Calculated properties

Compound & System & Functional & Remark & log10 reaction rate (s⁻¹ per free site, from gas, 1 Torr, 25 °C) & log10 reaction rate (s⁻¹ per free site, from gas, 1 Torr, 250 °C) & log10 reaction rate (s⁻¹ per free site, from gas, 1 Torr, 600 °C) & Decadic logarithm of the barrier-crossing rate constant in s⁻¹ from the adsorbed state at 25 °C & Decadic logarithm of the barrier-crossing rate constant in s⁻¹ from the adsorbed state at 250 °C & Decadic logarithm of the barrier-crossing rate constant in s⁻¹ from the adsorbed state at 600 °C \\
\hline
dimerized Si(100)-(2×1) with one terminal Si-H bond per dimer atom & etch step H2O2(g) → H2O (near the surface, with no covalent bond to it) + O (on a further Si and its neighbour Si), with the surface's Si-Si parted (the first reaction of H2O2 near the Si-Si dimer bond of (*Si)2(*SiH)SiH; biaxially strained by +2%), 1.23 nm² cell & transition-state theory on HSE06-D3(BJ)//r²SCAN+rVV10 & r2SCAN+rVV10 missed its lab check on barriers; another bond may react more easily & -13.4 & -6.6 & -2.9 & -7.7 & 0.5 & 5.0 \\